Computed values

Cu2HgSnS4 (I-42m), Ni substituting for Hg, 1 in 4
functional: DFT-r2SCAN
remark: doubtful: the moment doesn't fit the electron count, so bands are partly filled on this k-mesh
net magnetic moment of the simulation cell (spin only): 1.778 Bohr magnetons
largest on-site spin moment: 1.101 Bohr magnetons

KAuCdS2 (P2/c, monoclinic), substitutional phosphorus impurity at the sulfur site (PS), 1 out of 12
functional: DFT-r2SCAN
net magnetic moment of the simulation cell (spin only): 1 Bohr magnetons
largest on-site spin moment: 0.323 Bohr magnetons

Rb2HfClBr5 (I4mm, tetragonal), substitutional sulfur impurity at the bromine site (SBr) (5-fold site), 1 out of 20
functional: r2SCAN+rVV10
net magnetic moment of the simulation cell (spin only): 1 Bohr magnetons
largest on-site spin moment: 0.587 Bohr magnetons

GaAl5N5P (R3, rhombohedral), substitutional germanium impurity at the aluminum site (GeAl) (site 1 of 3), 1 out of 10
functional: WC
remark: doubtful: the moment doesn't fit the electron count, so bands are partly filled on this k-mesh
net magnetic moment of the simulation cell (spin only): 0.637 Bohr magnetons
largest on-site spin moment: 0.157 Bohr magnetons

TiMoSTe3 (P3m1, trigonal), substitutional tantalum impurity at the titanium site (TaTi), 1 out of 4
functional: vdW-DF-cx
net magnetic moment of the simulation cell (spin only): 0.912 Bohr magnetons
largest on-site spin moment: 0.171 Bohr magnetons

NbCoSi (F-43m, cubic), substitutional nickel impurity at the cobalt site (NiCo), 1 out of 16
functional: r2SCAN+rVV10
remark: doubtful: the moment doesn't fit the electron count, so bands are partly filled on this k-mesh
net magnetic moment of the simulation cell (spin only): 0.555 Bohr magnetons
largest on-site spin moment: 0.063 Bohr magnetons

Sc6NiGa2 (P-62m, hexagonal), neutral scandium vacancy (VSc) (14-fold site), 27-atom supercell
functional: r2SCAN+rVV10
remark: doubtful
net magnetic moment of the simulation cell (spin only): 5.489 Bohr magnetons

LaLuNb2O8 (P2), neutral Nb vacancy (6-fold site), 24-atom cell
functional: DFT-r2SCAN
net magnetic moment of the simulation cell (spin only): 5 Bohr magnetons
largest on-site spin moment: 1.131 Bohr magnetons

lutetium monosilicate (P21/c, monoclinic), substitutional gallium impurity at the silicon site (GaSi), 1 out of 4
functional: DFT-PBEsol
net magnetic moment of the simulation cell (spin only): 0.939 Bohr magnetons
largest on-site spin moment: 0.169 Bohr magnetons

ZrGeO4 (C2/c), Bi substituting for Ge, 1 in 4
functional: DFT (LDA)
remark: doubtful
net magnetic moment of the simulation cell (spin only): 0.342 Bohr magnetons
largest on-site spin moment: 0.066 Bohr magnetons

MgMnC2O6 (R-3), Cu substituting for Mn, 1 in 4
functional: PBEsol+SOC
remark: doubtful: the moment doesn't fit the electron count, so bands are partly filled on this k-mesh
net magnetic moment of the simulation cell (spin only): 14.66 Bohr magnetons
largest on-site spin moment: 4.415 Bohr magnetons
highest atom-resolved orbital moment mL in absolute value: 0.004 Bohr magnetons

RbAgH2Br4 (I222, orthorhombic), substitutional sulfur impurity at the bromine site (SBr), 1 out of 16
functional: r2SCAN+D4
net magnetic moment of the simulation cell (spin only): 1 Bohr magnetons

barium manganese tetrafluoride (Cmc21, orthorhombic), substitutional nickel impurity at the manganese site (NiMn), 1 out of 4
functional: PBEsol+U
remark: not the ground state
net magnetic moment of the simulation cell (spin only): 17 Bohr magnetons
largest on-site spin moment: 4.686 Bohr magnetons

Ca3Gd4O9 (R3), Bi substituting for Ca (site 3 of 3), 1 in 6
functional: DFT-PBEsol
net magnetic moment of the simulation cell (spin only): 57 Bohr magnetons
largest on-site spin moment: 6.850 Bohr magnetons

Ti10Ga3As3 (P-62m, hexagonal), substitutional vanadium impurity at the titanium site (next to 2 As, 3 Ga and 10 Ti), 1 out of 20
functional: HSE12
remark: doubtful
net magnetic moment of the simulation cell (spin only): 0.022 Bohr magnetons

monoclinic lanthanum orthovanadate, substitutional gadolinium impurity at the vanadium site (Gd_V), 1 out of 4
functional: r2SCAN+SOC
net magnetic moment of the simulation cell (spin only): 4.979 Bohr magnetons
largest on-site spin moment: 6.583 Bohr magnetons
highest atom-resolved orbital moment mL in absolute value: 0.043 Bohr magnetons

Mo2SSe2Te (P-6m2, hexagonal), substitutional phosphorus impurity at the sulfur site (PS), 25% P doping
functional: rVV10
remark: doubtful
net magnetic moment of the simulation cell (spin only): 0.141 Bohr magnetons
largest on-site spin moment: 0.035 Bohr magnetons

AgAlTe2 (I-42d), V substituting for Ag, 1 in 8
functional: DFT-PBEsol
net magnetic moment of the simulation cell (spin only): 3.998 Bohr magnetons
largest on-site spin moment: 2.862 Bohr magnetons

In3Al2N5 (R-3m, rhombohedral), neutral indium vacancy (VIn) (site 1 of 2), 40-atom supercell
functional: r2SCAN+D3(BJ)-ATM
net magnetic moment of the simulation cell (spin only): 3 Bohr magnetons
largest on-site spin moment: 0.428 Bohr magnetons

silver tetrachloroaurate, neutral chlorine vacancy (VCl) (1-fold site) in a sheet, 36-atom supercell
functional: DFT-PBEsol
net magnetic moment of the simulation cell (spin only): 1 Bohr magnetons
largest on-site spin moment: 0.317 Bohr magnetons

β-MgMoO4 (C2/m), Cu substituting for Mg (site 1 of 2), 1 in 4
functional: DFT (LDA)
net magnetic moment of the simulation cell (spin only): 1 Bohr magnetons
largest on-site spin moment: 0.636 Bohr magnetons

Ba5Sr2Au2 (P-3m1, trigonal), neutral oxygen in an interstitial position (O_i), 36-atom supercell
functional: DFT-PBEsol
remark: doubtful: the moment doesn't fit the electron count, so bands are partly filled on this k-mesh
net magnetic moment of the simulation cell (spin only): 1.788 Bohr magnetons
largest on-site spin moment: 0.111 Bohr magnetons

BiNiF6 (R-3), As substituting for Bi, 1 in 4
functional: DFT-r2SCAN
remark: doubtful
net magnetic moment of the simulation cell (spin only): 6.033 Bohr magnetons

GeS2 (P42/nmc), Bi substituting for Ge, 1 in 8
functional: TASK
remark: doubtful: the moment doesn't fit the electron count, so bands are partly filled on this k-mesh
net magnetic moment of the simulation cell (spin only): 0.778 Bohr magnetons
largest on-site spin moment: 0.133 Bohr magnetons

Ru3Co6Cu5 (P3m1), Rh substituting for Co (site 5 of 6), 5.56% Rh
functional: DFT-r2SCAN
remark: doubtful
net magnetic moment of the simulation cell (spin only): 32.35 Bohr magnetons

spinel zinc gallium oxide, substitutional niobium impurity at the zinc site (NbZn), 1 out of 4
functional: DFT-PBEsol
remark: doubtful: the moment doesn't fit the electron count, so bands are partly filled on this k-mesh
net magnetic moment of the simulation cell (spin only): 2.125 Bohr magnetons
largest on-site spin moment: 1.065 Bohr magnetons

Ba3In2O5Cl2 (I4/mmm), S substituting for Cl, 1 in 4
functional: DFT-r2SCAN
remark: doubtful: the moment doesn't fit the electron count, so bands are partly filled on this k-mesh
net magnetic moment of the simulation cell (spin only): 0.750 Bohr magnetons
largest on-site spin moment: 0.393 Bohr magnetons

LiSc2NbN4 (Fmm2), neutral N vacancy (next to 2 Li, 2 Nb and 2 Sc), 32-atom cell
functional: DFT-PBEsol
net magnetic moment of the simulation cell (spin only): 0.954 Bohr magnetons
largest on-site spin moment: 0.036 Bohr magnetons

3C-BaOsO3, neutral barium vacancy (VBa), 35-atom supercell
functional: DFT-PBEsol
remark: doubtful
net magnetic moment of the simulation cell (spin only): 3.092 Bohr magnetons

Ba5Au2Bi (Fmmm), La substituting for Ba (14-fold site), 1 in 20
functional: DFT-r2SCAN
remark: doubtful: the moment doesn't fit the electron count, so bands are partly filled on this k-mesh
net magnetic moment of the simulation cell (spin only): 0.544 Bohr magnetons
largest on-site spin moment: 0.083 Bohr magnetons

LaCoN3 (P-1, triclinic), neutral cobalt vacancy (VCo), 30-atom supercell
functional: r2SCAN+rVV10
net magnetic moment of the simulation cell (spin only): 1 Bohr magnetons
largest on-site spin moment: 1.183 Bohr magnetons

Cu2CrSe4, substitutional gallium impurity at the copper site (GaCu) in a sheet, 1 out of 8
functional: DFT-r2SCAN
net magnetic moment of the simulation cell (spin only): 2 Bohr magnetons
largest on-site spin moment: 1.532 Bohr magnetons